Calculated properties

| formula | symmetry | system | theory | result |
|---|---|---|---|---|
| ZnCa3O | I4/mcm, no. 140 | - | GGA-PBEsol | phonon-limited resistivity along the most conductive direction at 300 K 45.48 micro-ohm cm; ρ_max/ρ_min over crystal directions 1.15; phonon-limited electrical resistivity at 77 K from the Ziman formula 9.47 micro-ohm cm; temperature coefficient of resistivity (TCR) due to electron-phonon scattering at 300 K 0.349 % per K; Drude relaxation time at 300 K 8.9 fs; Drude plasma frequency ω_p from PBEsol 3.41 eV |
| Ni4H | Pm-3m | - | GGA-PBEsol | phonon-limited resistivity along the most conductive direction at 300 K 4.70 micro-ohm cm; average transport spin polarization P (phonon scattering only) 63 %; abs(mean current spin polarization), e–ph scattering only 63 %; largest phonon-limited transport spin polarisation along any direction 63 % |
| Zr5Ge2Te4 | R-3m, no. 166 | - | GGA-PBEsol | phonon-limited resistivity along the most conductive direction at 300 K 81.15 micro-ohm cm; ρ_max/ρ_min over crystal directions 1.19; phonon-limited electrical resistivity at 77 K from the Ziman formula 13.77 micro-ohm cm; temperature coefficient of resistivity (TCR) due to electron-phonon scattering at 300 K 0.361 % per K; Drude relaxation time at 300 K 10.0 fs; Drude plasma frequency ω_p from PBEsol 2.39 eV |
| SnRh2Ba2 | Immm, no. 71 | - | GGA-PBEsol | phonon-limited resistivity along the most conductive direction at 300 K 64.28 micro-ohm cm; ρ_max/ρ_min over crystal directions 3.80; phonon-limited electrical resistivity at 77 K from the Ziman formula 22.00 micro-ohm cm; temperature coefficient of resistivity (TCR) due to electron-phonon scattering at 300 K 0.340 % per K; Drude relaxation time at 300 K 4.0 fs; Drude plasma frequency ω_p from PBEsol 3.51 eV |
| Zr2AlN | P63/mmc | - | r²SCAN | phonon-limited resistivity along the most conductive direction at 300 K 22.50 micro-ohm cm |
| Ti4N5 | C2/m, no. 12 | spin-orbit: if heavy | r²SCAN | phonon-limited resistivity along the most conductive direction at 300 K 42.72 micro-ohm cm; ρ_max/ρ_min over crystal directions 1.76; phonon contribution to the resistivity at 77 K from Ziman's formula with the r2SCAN functional and any spin-orbit coupling (SOC) correction 3.46 micro-ohm cm; relative increase in electron-phonon resistivity with temperature at 300 K in r²SCAN (spin-orbit correction included, if any) 0.476 % per K; τ_Drude (300 K, r2SCAN, SOC-corrected where applicable) 9.7 fs; unscreened free-carrier plasma energy (r2SCAN meta-GGA, any SOC correction included) 3.00 eV |
| TiSc4N5 | I4/mmm, no. 139 | - | r²SCAN | phonon-limited resistivity along the most conductive direction at 300 K 25.42 micro-ohm cm |
| Ti2ScN2 | Immm, no. 71 | - | r²SCAN | phonon-limited resistivity along the most conductive direction at 300 K 23.22 micro-ohm cm |
| Fe7Sc3B2 | P63/mmc, no. 194 | - | GGA-PBEsol | phonon-limited resistivity along the most conductive direction at 300 K 27.96 micro-ohm cm; average transport spin polarization P (phonon scattering only) 57 %; abs(mean current spin polarization), e–ph scattering only 57 %; largest phonon-limited transport spin polarisation along any direction 81 % |
| InNb8C4 | C2/m, no. 12 | - | r²SCAN | phonon-limited resistivity along the most conductive direction at 300 K 43.10 micro-ohm cm |
| Rh5CrTi6 | Cmmm, no. 65 | - | r²SCAN | phonon-limited resistivity along the most conductive direction at 300 K 36.50 micro-ohm cm |
| Cu4Sc3Ge4 | Immm, no. 71 | - | r²SCAN | phonon-limited resistivity along the most conductive direction at 300 K 13.90 micro-ohm cm |
| ZnPd5Mn2 | Cmmm, no. 65 | - | GGA-PBEsol | phonon-limited resistivity along the most conductive direction at 300 K 4.56 micro-ohm cm; average transport spin polarization P (phonon scattering only) 61 %; abs(mean current spin polarization), e–ph scattering only 61 %; largest phonon-limited transport spin polarisation along any direction 64 % |
| MgSc2O | P63/mmc, no. 194 | spin-orbit: if heavy | r²SCAN | phonon-limited resistivity along the most conductive direction at 300 K 19.57 micro-ohm cm; ρ_max/ρ_min over crystal directions 5.82; phonon contribution to the resistivity at 77 K from Ziman's formula with the r2SCAN functional and any spin-orbit coupling (SOC) correction 2.61 micro-ohm cm; relative increase in electron-phonon resistivity with temperature at 300 K in r²SCAN (spin-orbit correction included, if any) 0.399 % per K; τ_Drude (300 K, r2SCAN, SOC-corrected where applicable) 14.3 fs; unscreened free-carrier plasma energy (r2SCAN meta-GGA, any SOC correction included) 3.55 eV |
| β-MoB2 | R-3m, no. 166 | - | r²SCAN | phonon-limited resistivity along the most conductive direction at 300 K 6.47 micro-ohm cm |
| MoTiB2 | Amm2, no. 38 | - | GGA-PBEsol | phonon-limited resistivity along the most conductive direction at 300 K 11.29 micro-ohm cm; ρ_max/ρ_min over crystal directions 1.56; phonon-limited electrical resistivity at 77 K from the Ziman formula 0.71 micro-ohm cm; temperature coefficient of resistivity (TCR) due to electron-phonon scattering at 300 K 0.474 % per K; Drude relaxation time at 300 K 35.1 fs; Drude plasma frequency ω_p from PBEsol 3.28 eV |
| Cu10YBa | Pmmm, no. 47 | - | r²SCAN | phonon-limited resistivity along the most conductive direction at 300 K 10.69 micro-ohm cm |
| NbRhSi | Pnma | - | r²SCAN | phonon-limited resistivity along the most conductive direction at 300 K 42.47 micro-ohm cm |
| Ti3CAs | Cmcm | spin-orbit: if heavy | r²SCAN | phonon-limited resistivity along the most conductive direction at 300 K 20.87 micro-ohm cm; ρ_max/ρ_min over crystal directions 2.72; phonon contribution to the resistivity at 77 K from Ziman's formula with the r2SCAN functional and any spin-orbit coupling (SOC) correction 2.63 micro-ohm cm; relative increase in electron-phonon resistivity with temperature at 300 K in r²SCAN (spin-orbit correction included, if any) 0.425 % per K; τ_Drude (300 K, r2SCAN, SOC-corrected where applicable) 15.3 fs; unscreened free-carrier plasma energy (r2SCAN meta-GGA, any SOC correction included) 3.07 eV |
| Zr4CuGe | I422 | - | GGA-PBEsol | phonon-limited resistivity along the most conductive direction at 300 K 55.23 micro-ohm cm; ρ_max/ρ_min over crystal directions 1.78; phonon-limited electrical resistivity at 77 K from the Ziman formula 13.22 micro-ohm cm; temperature coefficient of resistivity (TCR) due to electron-phonon scattering at 300 K 0.356 % per K; Drude relaxation time at 300 K 6.5 fs; Drude plasma frequency ω_p from PBEsol 3.10 eV |
| Ti3GeO | Cmcm | spin-orbit: if heavy | r²SCAN | phonon-limited resistivity along the most conductive direction at 300 K 37.33 micro-ohm cm; ρ_max/ρ_min over crystal directions 2.28; phonon contribution to the resistivity at 77 K from Ziman's formula with the r2SCAN functional and any spin-orbit coupling (SOC) correction 4.37 micro-ohm cm; relative increase in electron-phonon resistivity with temperature at 300 K in r²SCAN (spin-orbit correction included, if any) 0.411 % per K; τ_Drude (300 K, r2SCAN, SOC-corrected where applicable) 12.0 fs; unscreened free-carrier plasma energy (r2SCAN meta-GGA, any SOC correction included) 2.92 eV |
| MnP-type PdSi | Pnma | - | r²SCAN | phonon-limited resistivity along the most conductive direction at 300 K 12.30 micro-ohm cm |
| Sc5P4Se | I4/m, no. 87 | - | GGA-PBEsol | phonon-limited resistivity along the most conductive direction at 300 K 13.53 micro-ohm cm; ρ_max/ρ_min over crystal directions 1.08; phonon-limited electrical resistivity at 77 K from the Ziman formula 1.14 micro-ohm cm; temperature coefficient of resistivity (TCR) due to electron-phonon scattering at 300 K 0.412 % per K; Drude relaxation time at 300 K 24.4 fs; Drude plasma frequency ω_p from PBEsol 3.75 eV |
| Sc2AsS | I41/amd | spin-orbit: if heavy | r²SCAN | phonon-limited resistivity along the most conductive direction at 300 K 18.65 micro-ohm cm; ρ_max/ρ_min over crystal directions 1.05; phonon contribution to the resistivity at 77 K from Ziman's formula with the r2SCAN functional and any spin-orbit coupling (SOC) correction 2.07 micro-ohm cm; relative increase in electron-phonon resistivity with temperature at 300 K in r²SCAN (spin-orbit correction included, if any) 0.383 % per K; τ_Drude (300 K, r2SCAN, SOC-corrected where applicable) 11.1 fs; unscreened free-carrier plasma energy (r2SCAN meta-GGA, any SOC correction included) 4.83 eV |
| Th2AsN2 | P-3m1, no. 164 | - | GGA-PBEsol | phonon-limited resistivity along the most conductive direction at 300 K 123.37 micro-ohm cm; ρ_max/ρ_min over crystal directions 2.44; phonon-limited electrical resistivity at 77 K from the Ziman formula 33.31 micro-ohm cm; temperature coefficient of resistivity (TCR) due to electron-phonon scattering at 300 K 0.348 % per K; Drude relaxation time at 300 K 4.7 fs; Drude plasma frequency ω_p from PBEsol 2.60 eV |
| Rh6Zn5Ga | Cmmm | - | GGA-PBEsol | phonon-limited resistivity along the most conductive direction at 300 K 4.07 micro-ohm cm; ρ_max/ρ_min over crystal directions 1.05; phonon-limited electrical resistivity at 77 K from the Ziman formula 0.71 micro-ohm cm; temperature coefficient of resistivity (TCR) due to electron-phonon scattering at 300 K 0.357 % per K; Drude relaxation time at 300 K 26.9 fs; Drude plasma frequency ω_p from PBEsol 6.57 eV |
| Ni3Li5N3 | P-62m, no. 189 | - | GGA-PBEsol | phonon-limited resistivity along the most conductive direction at 300 K 1.14 micro-ohm cm; ρ_max/ρ_min over crystal directions 48.79; phonon-limited electrical resistivity at 77 K from the Ziman formula 0.34 micro-ohm cm; temperature coefficient of resistivity (TCR) due to electron-phonon scattering at 300 K 0.438 % per K; Drude relaxation time at 300 K 59.1 fs; Drude plasma frequency ω_p from PBEsol 5.01 eV |
| Hf2NbTe2 | I4/mmm | - | GGA-PBEsol | phonon-limited resistivity along the most conductive direction at 300 K 22.17 micro-ohm cm; ρ_max/ρ_min over crystal directions 3.34; phonon-limited electrical resistivity at 77 K from the Ziman formula 4.94 micro-ohm cm; temperature coefficient of resistivity (TCR) due to electron-phonon scattering at 300 K 0.356 % per K; Drude relaxation time at 300 K 12.7 fs; Drude plasma frequency ω_p from PBEsol 3.65 eV |
| Ni4Fe3H | I4mm, no. 107 | - | GGA-PBEsol | phonon-limited resistivity along the most conductive direction at 300 K 3.73 micro-ohm cm; average transport spin polarization P (phonon scattering only) 83 %; abs(mean current spin polarization), e–ph scattering only 83 %; largest phonon-limited transport spin polarisation along any direction 91 % |
| Cu3Si | P63/mmc | - | r²SCAN | phonon-limited resistivity along the most conductive direction at 300 K 5.47 micro-ohm cm |
| Ru2B3 | P63/mmc, no. 194 | - | r²SCAN | phonon-limited resistivity along the most conductive direction at 300 K 4.34 micro-ohm cm |
| Hf4CN3 | R-3m, no. 166 | - | GGA-PBEsol | phonon-limited resistivity along the most conductive direction at 300 K 11.88 micro-ohm cm; ρ_max/ρ_min over crystal directions 1.31; phonon-limited electrical resistivity at 77 K from the Ziman formula 1.49 micro-ohm cm; temperature coefficient of resistivity (TCR) due to electron-phonon scattering at 300 K 0.432 % per K; Drude relaxation time at 300 K 7.0 fs; Drude plasma frequency ω_p from PBEsol 7.37 eV |